First-principles data

AM05 predicts that Si5C (P-6m2, #187) has a DOS within ~0.4 eV of EF of 0.152 states/eV per atom.
r²SCAN gives In5Al2As4Sb3 (Cm, #8) a calculated HOMO-LUMO energy gap ΔEHL of 0.000 eV.
EAM (force field) predicts that a (001)-oriented W4Mo3 surface (C2/m, #12) (15.6 Å thick) has a surface energy per unit area of 3.3 J m⁻².
r²SCAN predicts that Ti2TaC2N (P-3m1) has a cell length a of 3.081 Å and a lattice parameter c of 7.525 Å.
r²SCAN gives a (001)-oriented YNbSi surface (I4/mmm, #139) (15.5 Å thick) a DOS within ~0.2 eV of EF of 0.765 states/eV per atom.
r²SCAN gives the (101) surface of CsRu2As2 (I4/mmm) (11.6 Å film) a work function Φ of 3.9 eV.
HSE predicts that a neutral interstitial nitrogen atom in PdIn2 (I4/mcm, #140) (In-rich environment, 24 atoms per supercell) (remark: doubtful: it includes the strain energy of another functional's geometry) has a formation energy E_f of 1.8 eV.
GGA-PBEsol predicts that a phosphorus atom occupying a germanium lattice site (site 6 of 6) in SnSi6CGe6 (Cm, #8) (on 1 of 18 sublattice sites) has a substitutional energy of -0.4 eV.